LiLa3GeS7 (P63): theory against experiment

### Density
| source | value | notes |
|---|---|---|
| r²SCAN | 4.37 g/cm³ | calculated |
| r²SCAN+rVV10 | 4.44 g/cm³ | calculated |
| lab | 4.442 g/cm³ | hexagonal, X-ray density |

### Band gap
| source | value | notes |
|---|---|---|
| r²SCAN | 2.33 eV | calculated |
| HSE06 | 2.82 eV | calculated |
| r²SCAN+rVV10 | 2.28 eV | calculated |
| lab | 3.02 eV | hexagonal |